Calculated properties

With HSE06 on r2SCAN+rVV10 geometries, we obtain for AlN with 4.17% cation-site Sc doping in the layered-hexagonal (h-BN-type) phase, layers held planar (stress-free, one quasi-random Al46Sc2N48 cell) (remark: not checked against measurements) an energy relative to the wurtzite-type (B4) structure of 194.3 meV per formula unit.

Calculations on GaN with 33.3% cation-site Lu doping in the layered-hexagonal (h-BN-type) phase, layers held planar (stress-free, one quasi-random Ga32Lu16N48 cell) with PBEsol (remark: not checked against measurements) yield an energy relative to the wurtzite-type (B4) structure of 217.5 meV per formula unit.

Calculations on rock salt AlN with Hf on 4.17% of the cation sites and C on 4.17% of the anion sites (stress-free, one quasi-random Al46Hf2C2N46 cell) with PBEsol (remark: the same calculation in r2SCAN+rVV10 missed its lab check) yield an energy relative to the wurtzite-type (B4) structure of 207.2 meV per formula unit.

With PBEsol, we obtain for Yb-doped rocksalt AlN with 25% of the cation sites substituted (stress-free, one quasi-random Al36Yb12N48 cell) (remark: the same calculation in r2SCAN+rVV10 missed its lab check) an energy relative to the wurtzite-type (B4) structure of 221.8 meV per formula unit.

With PBEsol, we obtain for Al0.67Sc0.33N in the NaCl (B1) structure containing 4.17% zinc and 4.17% titanium on the metal sites (stress-free, one quasi-random Al28Sc16Ti2Zn2N48 cell) (remark: the same calculation in r2SCAN+rVV10 missed its lab check) an energy relative to the wurtzite-type (B4) structure of 21.1 meV per formula unit.

Calculations on sphalerite-type GaN with Zn and Zr occupying 8.33% and 8.33% of the cation sublattice, respectively (stress-free, one quasi-random Ga40Zn4Zr4N48 cell) with LDA (remark: not checked against measurements) yield an energy relative to the wurtzite-type (B4) structure of 6.0 meV per formula unit.

Calculations on layered h-AlN (constrained flat) with 25% B on the cation sublattice and the dopants restricted to every other c-plane (stress-free, Al36B12N48 cell) with r2SCAN (remark: not checked against measurements) yield an energy relative to the wurtzite-type (B4) structure of 324.6 meV per formula unit.

Calculations on Mg-Hf co-doped h-BN-like GaN (16.7% Mg, 16.7% Hf of cation sites), constrained to be planar (stress-free, one quasi-random Ga32Mg8Hf8N48 cell) with HSE06 on r2SCAN+rVV10 geometries (remark: not checked against measurements) yield an energy relative to the wurtzite-type (B4) structure of 235.7 meV per formula unit.

With LDA, we obtain for rock salt Zn0.67Mg0.33O with Ga on 12.5% of the cation sites and compensating vacancies on 6.25% of the cation sites (stress-free, one quasi-random Zn23Mg16Ga6O48 cell) (remark: the same calculation in r2SCAN+rVV10 missed its lab check) an energy relative to the wurtzite-type (B4) structure of -35.1 meV per formula unit.

With r2SCAN, we obtain for AlN:Ge with compensating cation vacancies, layered hexagonal with the layers fixed flat, cation-site fractions 12.5% Ge and 4.17% vacant (stress-free, one quasi-random Al40Ge6N48 cell) (remark: not checked against measurements) an energy relative to the wurtzite-type (B4) structure of 236.8 meV per formula unit.

With r2SCAN, we obtain for zinc blende Al0.83Sc0.17N with O on 6.25% of the anion sites and compensating vacancies on 2.08% of the cation sites (stress-free, one quasi-random Al39Sc8N45O3 cell) (remark: not checked against measurements) an energy relative to the wurtzite-type (B4) structure of 73.0 meV per formula unit.

With PBEsol, we obtain for zinc blende Al0.67Sc0.33N with Ca on 2.08% of the cation sites and Hf on 2.08% of the cation sites (stress-free, one quasi-random Al30Sc16HfCaN48 cell) (remark: not checked against measurements) an energy relative to the wurtzite-type (B4) structure of 117.8 meV per formula unit.

Calculations on Al0.75Sc0.25N in the zinc blende structure with magnesium occupying 6.25% of the cation sites and compensating vacancies at 2.08% of the nitrogen sites (stress-free, one quasi-random Al33Sc12Mg3N47 cell) with r2SCAN (remark: not checked against measurements) yield an energy relative to the wurtzite-type (B4) structure of 122.7 meV per formula unit.

With r2SCAN, we obtain for GaN:Mg,O (rock salt, Mg cation fraction 2.08%, O anion fraction 2.08%) (stress-free, one quasi-random Ga47MgN47O cell) (remark: the same calculation in r2SCAN+rVV10 missed its lab check) an energy relative to the wurtzite-type (B4) structure of 906.9 meV per formula unit.

With r2SCAN, we obtain for zincblende AlN with 25% Cr cation substitution (stress-free, one quasi-random Al36Cr12N48 cell) (remark: not checked against measurements; a structure has almost no gap, so the k-mesh may be too coarse; an electronic state is unsure) an energy relative to the wurtzite-type (B4) structure of 18.4 meV per formula unit.

Calculations on sphalerite-type AlN with Ca and Ta occupying 16.7% and 8.33% of the cation sublattice, respectively (stress-free, one quasi-random Al36Ca8Ta4N48 cell) with LDA (remark: not checked against measurements) yield an energy relative to the wurtzite-type (B4) structure of 113.1 meV per formula unit.